single Cr atom on free-standing graphene with a six-atom vacancy (one ring removed) whose 6 edge atoms are each terminated by one F, where it lands / r2SCAN+rVV10 / net atomic charge of Cr from Bader analysis 0.92 e / Hirshfeld moment on Cr 4.18 Bohr magnetons / total magnetic moment 4 Bohr magnetons / shortest chromium–carbon distance 1.95 angstrom
one Cr atom on free-standing pristine monolayer 1T-HfS2, where it lands / r2SCAN+rVV10 / net atomic charge of Cr from Bader analysis 0.99 e / Hirshfeld moment on Cr 3.96 Bohr magnetons / total magnetic moment 4 Bohr magnetons / shortest chromium–sulfur distance 2.33 angstrom / shortest chromium–hafnium distance 3.15 angstrom
one Cr atom on substrate-free monolayer 1H-WSe2 with one vacant W site, where it lands from above / r2SCAN+rVV10 / net atomic charge of Cr from Bader analysis 1.07 e / Hirshfeld moment on Cr 1.57 Bohr magnetons / total magnetic moment 0 Bohr magnetons / shortest chromium–selenium distance 2.46 angstrom
one Cr atom on free-standing pristine monolayer 1T-ZrS2, where it lands / r2SCAN+rVV10 / net atomic charge of Cr from Bader analysis 1.00 e / Hirshfeld moment on Cr 3.89 Bohr magnetons / total magnetic moment 4 Bohr magnetons / shortest chromium–sulfur distance 2.32 angstrom / shortest chromium–zirconium distance 3.14 angstrom
Cr/1H-TaS2 monolayer with one upper-face S monovacancy (one Cr atom, no substrate), where it lands from above / rev-vdW-DF2 / net atomic charge of Cr from Bader analysis 0.53 e / shortest chromium–sulfur distance 2.32 angstrom / shortest chromium–tantalum distance 2.70 angstrom